Calculations on a neutral As-on-C antisite (next to 6 Zr) in trigonal AsCNbZr (P-3m1) (32 atoms per supercell) with DFT-r2SCAN yield a density of states within about 0.4 eV of the Fermi energy of 0.249 states/eV per atom.
Calculations on B substituting for C in Ni3ZnC (Pm-3m) (1 in 8) with DFT-HSE06 yield a substitution energy E_sub of -0.4 eV.
Calculations on the (100) facet of tetragonal AlFe2Zn (I-4m2) (5.4 Å slab) with DFT-r2SCAN yield an average nearest-neighbor distance of 2.555 Å, a film thickness t from the outermost nuclear positions of 3.750 Å and a minimum atomic pair distance r_min of 2.498 Å.
With DFT-PBEsol, we obtain for Si incorporated on the As sublattice (site 5 of 6) in triclinic As6BGa5 (P1) (1-in-24 replacement) a calculated largest eigenvalue gap in the neighborhood of the Fermi level of 0.381 eV and a calculated energy of the lowest unoccupied state relative to the highest occupied state of 0.000 eV.
Calculations on a neutral C vacancy defect (next to 2 Ti and 4 V) in tetragonal CTiV (I-4m2) (30-atom supercell, referenced to the pure elements) with DFT (LDA) (remark: doubtful: it includes the strain energy of another functional's geometry) yield a formation energy of 2.9 eV.
With TM, we obtain for a neutral Co-on-Ta antisite in TaCoSi (Pnma) (24-atom cell, from the pure elements) (remark: doubtful: it includes the strain energy of another functional's geometry) a formation energy of 2.2 eV.
With DFT-HSE06, we obtain for orthorhombic CaN4SrZr2 (Imma) (remark: doubtful: the cell and its end members may not have kept one structure) an excess enthalpy over a mechanical mixture of Imma CaZrN2 and Imma SrZrN2 of 65.34 meV per atom.
With PET-OMAD-S+D3(BJ) (machine-learned potential), we obtain for N incorporated on the S sublattice in monoclinic HfSTe (P21/m) (1-in-8 replacement) a substitution energy E_sub of 0.6 eV.
Calculations on the (10-10) facet of trigonal As2BiY3 (P-3m1) (7.2 Å slab) with r2SCAN+SOC yield a VBM depth below vacuum of 4.0 eV.
With DFT-PBEsol, we obtain for P incorporated on the Se sublattice (site 5 of 6) in monoclinic Cd2Se3TeZn2 (Pm) (1-in-12 replacement) (remark: doubtful: the moment doesn't fit the electron count, so bands are partly filled on this k-mesh) a calculated largest eigenvalue gap in the neighborhood of the Fermi level of 0.262 eV and a calculated energy of the lowest unoccupied state relative to the highest occupied state of 0.000 eV.
Calculations on the (100) facet of tetragonal NiPRh (P4/nmm) (3.5 Å slab) with HISS (remark: doubtful) yield a calculated bandgap of 0.2 eV.
Calculations on the (11-20) facet of hexagonal AsCaCu (P-6m2) (8.1 Å slab) with DFT-r2SCAN yield a VBM depth below vacuum of 3.6 eV.
With LAK, we obtain for neutral He at an interstitial site in orthorhombic MgTe (Imm2) (Mg-rich chemical potentials, 32 atoms per supercell, biaxial ε∥ = +0.5% in (110)) (remark: doubtful: it includes the strain energy of another functional's geometry) a formation energy of 0.3 eV.
With DFT (LDA), we obtain for the (001) facet of orthorhombic B4Mg (Pnma) (11.1 Å slab) (remark: doubtful) an E_vac − EF of 3.9 eV.
Calculations on orthorhombic B3W2 (Imm2) with PET-OMAD-S (machine-learned potential) yield an average volume per atom of 10 A^3/atom.
Calculations on the (100) facet of monoclinic AuCu2NiSn2 (C2/m) (6.5 Å slab) with WC (remark: doubtful) yield a density of states within about 0.2 eV of the Fermi energy of 0.615 states/eV per atom.